Simulation summary

According to r2SCAN meta-GGA, monoclinic CaBiZnO2(AsO4) [P21/c] has a volume of 14 Å³/atom.

At the r2SCANh level, orthorhombic Sr2Ce2O5 [Cmcm] shows a volume of 17 Å³/atom.

At the r2SCAN meta-GGA level, hexagonal CsTi2W7Si18N36 [P-6m2] shows a volume of 13 Å³/atom.

At the r2SCAN+rVV10 level, La2Hf [I4/mmm] shows a volume of 30 Å³/atom.